crystal, space group, system, functional, result
In3B2NAs4, "R3m, #160", -, PBEsol, density of states within about 0.2 eV of the Fermi energy 0.225 states/eV per atom
ordered Ga0.8In0.2Sb, "Imm2, #44", -, PBEsol, "GH 27.81 GPa; Hill-averaged Young's modulus 70.20 GPa; Poisson's ratio from the Hill-averaged bulk and shear moduli 0.262; empirically estimated Vickers hardness 4.199 GPa; speed of sound (longitudinal, polycrystalline) 3.922 km s⁻¹; transverse wave speed cT in a polycrystalline solid 2.227 km s⁻¹"
BaAg3Pb, "I4mm, #107", -, LDA, enthalpy of formation -0.18 eV/atom
TaCoNiCu, "Pmmm, #47", on the lattice of TaRuNiCu, mBEEF, net spin moment 0.17 μB per atom